Calculated properties

Q: What does r2SCAN give for Co on the C site in 4H-silicon carbide (P6_3mc, #186) (polytype 4H, site C(k), defect charge +1, Co off-site after relaxation, similar to interstitial + adjacent vacancy)?
A: The cobalt–silicon separation (3 closest Si atoms neighbouring Co or its initial position) is 2.07 angstrom, the Co–Si bond-stretching force constant k (3 closest Si among the neighbours of Co and of its original site) is 13.6 eV/Å², the interatomic distance between Co and the closest of the carbon atoms neighboring it or its unrelaxed position is 2.20 angstrom, the stretching constant k(Co–C) for the nearest C among atoms neighboring Co or its starting site is 3.0 eV/Å², the d(Co–C) for the 2nd–3rd closest C neighboring Co or its starting site is 2.21 angstrom and the Co–C bond-stretching force constant k (2nd–3rd closest C among the neighbours of Co and of its original site) is 2.7 eV/Å².